According to r²SCAN+rVV10, the reaction O-H* + AlMe3 → O-AlMe2* + CH4 (AlMe3 = trimethylaluminium) at a full inhibitor layer of acetic acid (bound by AcOH + OH* → C2H3O2* + H2O; 3.4 per nm²), less one molecule per cell, on amorphous SiO$_{2}$ surface with an OH density of 4.1 nm⁻² (1.45 nm² supercell) (remark: one patch of a glass that a learned potential made; the slab has a lower form) has a net Bader charge of the reacting O atom at the TS of -1.58 e, a net Bader charge of the reacting H atom at the TS of 0.55 e, a net Bader charge of the reacting Al atom at the TS of 2.42 e and a net Bader charge of the reacting C atom at the TS of -0.69 e. At the r²SCAN+rVV10 level, the reaction O-H* + HfCp(NMe2)3 → O-Hf(C5H5)(NMe2)2* + HNMe2 (HfCp(NMe2)3 = (cyclopentadienyl)tris(dimethylamido)hafnium) at a full inhibitor layer of butyl(dimethylamino)dimethylsilane (bound by SiMe2(nBu)(NMe2) + H* → SiC6H15* + C2H7N; 2.5 per nm²), less one molecule per cell, on amorphous HfO$_{2}$ surface with an OH density of 6.7 nm⁻² (1.19 nm² supercell) (remark: one patch of a glass that a learned potential made) shows a net Bader charge of the reacting O atom at the TS of -1.34 e, a net Bader charge of the reacting H atom at the TS of 0.56 e, a net Bader charge of the reacting Hf atom at the TS of 2.44 e and a net Bader charge of the reacting N atom at the TS of -1.24 e. According to r²SCAN+rVV10, the reaction O-H* + Hf(NMe2)4 → O-Hf(NMe2)3* + HNMe2 (first ligand exchange) on 4H-SiC(0001), with one OH on each top Si atom (0.98 nm² cell) (remark: on the hexagonally stacked one of this polytype's two terraces) has a net Bader charge of the reacting O atom at the saddle point of -1.53 e, a net Bader charge of the reacting H atom at the saddle point of 0.59 e, a net Bader charge of the reacting Hf atom at the saddle point of 2.44 e and a net Bader charge of the reacting N atom at the saddle point of -1.23 e. At the r²SCAN+rVV10 level, the reaction [C4H10O3Si]H* + MoCl5 → [C4H10O3Si]MoCl4* + HCl at a full inhibitor layer of butyltrihydroxysilane (bound by Si(nBu)(OH)3 + OH* → SiC4H11O3* + H2O; 3.6 per nm²), less one molecule per cell, on amorphous Al2O3 with 7.2 OH per nm² (1.11 nm² cell) (remark: one patch of a glass that a learned potential made; the reference layer relaxed to a lower form; the slab has a lower form) shows a net Bader charge of the reacting O atom at the TS of -1.34 e, a net Bader charge of the reacting H atom at the TS of 0.51 e, a net Bader charge of the reacting Mo atom at the TS of 2.19 e and a net Bader charge of the reacting Cl atom at the TS of -0.48 e. According to r²SCAN+rVV10, the reaction O-[C6H11]* + HfCl4 → O-HfCl3* + [C6H11]Cl at a full inhibitor layer of 3-hexyne (bound by hexyne + H* → C6H11*; 2.7 per nm²) on amorphous TiO$_{2}$ surface with an OH density of 4.1 nm⁻² (1.46 nm² supercell) (remark: an unconfirmed saddle; one patch of a glass that a learned potential made) has a net Bader charge of the reacting O atom at the TS of -1.08 e, a net Bader charge of the reacting C atom at the TS of 0.24 e, a net Bader charge of the reacting Hf atom at the TS of 2.50 e and a net Bader charge of the reacting Cl atom at the TS of -0.22 e. At the r²SCAN+rVV10 level, the reaction [C2F3O2]* + Ru(tmm)(CO)3 → [C2F3O2]Ru(tmm)(CO)2* + CO (Ru(tmm)(CO)3 = tricarbonyl(trimethylenemethane)ruthenium) at a full inhibitor layer of CF3COOH (bound by CF3COOH → C2O2F3* + ½ H2; 6.3 per nm²) on bare Ru(0001) surface (1.57 nm² supercell) (remark: a spectator ligand has slipped on or left its metal) shows a net Bader charge of the reacting O atom at the TS of -1.19 e, a net Bader charge of the reacting Ru atom at the TS of 0.96 e and a net Bader charge of the reacting C atom at the TS of 1.19 e. According to r²SCAN+rVV10, the reaction O-H* + InCl3 → O-InCl2* + HCl (first ligand exchange) on OH-terminated amorphous InGaZnO$_{4}$ (6.9 OH nm⁻²) (1.16 nm² supercell) (remark: one patch of a glass that a learned potential made; charges from the smooth valence density) has a q$_{Bader}$(reacting O) at the TS of -1.22 e, a q$_{Bader}$(reacting H) at the TS of 0.35 e, a q$_{Bader}$(reacting In) at the TS of 1.74 e and a q$_{Bader}$(reacting Cl) at the TS of -0.36 e. At the r²SCAN+rVV10 level, the reaction OH* + aniline → NHPh* + H2O (surface group's replacement) on hydroxylated m-ZrO$_{2}$($\bar{1}$11) with 4.5 bridging OH groups per nm² (1.33 nm² surface cell) shows a net Bader charge of the reacting O atom at the saddle point of -1.24 e, a net Bader charge of the reacting N atom at the saddle point of -1.27 e and a net Bader charge of the reacting H atom at the saddle point of 0.59 e. At the r²SCAN+rVV10 level, the reaction O-H* + HfCl4 → O-HfCl3* + HCl at a full inhibitor layer of butanethiol (bound by BuSH + OH* → C4H9S* + H2O; 5.6 per nm²), less one molecule per cell, on OH-covered Cu$_{2}$O(100) (5.6 bridging OH per nm²), a model for native Cu oxide (1.43 nm² supercell) shows a net Bader charge of the reacting O atom at the TS of -1.24 e, a net Bader charge of the reacting H atom at the TS of 0.35 e, a net Bader charge of the reacting Hf atom at the TS of 2.45 e and a net Bader charge of the reacting Cl atom at the TS of -0.40 e. According to r²SCAN+rVV10, the reaction [O]* + Mo(CO)6 → [O]Mo(CO)5* + CO at a full inhibitor layer of CF3COOH (bound by CF3COOH → C2OF3* + O* + ½ H2; 3.9 per nm²) on bare Mo(110) surface (1.54 nm² supercell) has a net Bader charge of the reacting O atom at the TS of -1.07 e, a net Bader charge of the reacting Mo atom at the TS of 1.40 e and a net Bader charge of the reacting C atom at the TS of 1.17 e. According to r²SCAN+rVV10, the reaction Ru(tmm)(CO)3 → Ru(tmm)(CO)2* + CO (Ru(tmm)(CO)3 = tricarbonyl(trimethylenemethane)ruthenium) at a full inhibitor layer of trimethoxy(propyl)silane (bound by Si(nPr)(OMe)3 + H* → SiC5H13O2* + CH4O; 1.6 per nm²), less one molecule per cell, on amorphous Ta$_{2}$O$_{5}$ surface with an OH density of 4.7 nm⁻² (1.27 nm² supercell) (remark: an unconfirmed saddle; one patch of a glass that a learned potential made; the slab has a lower form) has a net Bader charge of the reacting O atom at the TS of -1.21 e, a net Bader charge of the reacting Ru atom at the TS of 0.85 e and a net Bader charge of the reacting C atom at the TS of 1.14 e.